Computed values

When Hf2Ni2BiSb in C2/m is calculated with HSEsol (remark: doubtful: it includes the strain energy of another functional's geometry), the ΔH_mix relative to HfNiBi (Pmma) and HfNiSb (Pmma) is -4.107 meV atom⁻¹.